DFT results

dielectric-dependent PBE0 run on 1L-MoS₂/AlO₀.₃₃N₀.₇₈ interface (remark: a learned potential made the glass; this method failed its lab check) finished: computed electronic band gap of the insulating layer = 4.364 eV
r²SCAN+rVV10 run on Ag₂GeO₃(001) [P2₁2₁2₁]/Zn₃Mo₂O₉(102̄) [P2₁/m] interface finished: work of separation = 1.05 J m⁻², shortest nearest-neighbor distance across the interface = 1.87 Å, interface dipole = 0.41 eV